Calculated properties

PBEsol run on rutile TiO2 codoped with 2 Sc_Ti and 2 Cl_O per 8 f.u., lowest arrangement found, stress-free, space group Imma, the ideal rutile cell's axes a ≤ b (remark: the same calculation in r2SCAN+rVV10 missed its lab check; its symmetry isn't settled; undoped rutile TiO2 comes out much too soft) finished: ω_soft (E ∥ a) = 13 cm⁻¹, soft-mode wavenumber along b = 13 cm⁻¹, soft phonon frequency for polarization along c = 41 cm⁻¹, Δε_soft/ε_ion along a = 0.85, Δε_soft/ε_ion along b = 0.85, ratio of the soft-mode dielectric strength to the ionic permittivity along c = 0.25